rev-vdW-DF2 predicts that MoO2Cl2 on the (321) surface of molybdenum precovered with 10.8 oxygen atoms per nm² (1.11 nm² surface supercell) (remark: the layer rearranges into a higher form than its reference, and a lower one may exist; an adsorbed state may be short-lived) has a total net Bader charge summed over the adsorbate atoms of -1.82 e, a ΔΦ_ads of 0.38 eV and a highest harmonic vibrational frequency of the adsorbate of 539 cm⁻¹. rev-vdW-DF2 gives adsorbed NH3 on Ir(111) with preadsorbed NH at 5.8 per nm² (1.03 nm² surface supercell) a total net Bader charge summed over the adsorbate atoms of 0.16 e, a ΔΦ_ads of -0.62 eV and a highest harmonic vibrational frequency of the adsorbate of 3428 cm⁻¹.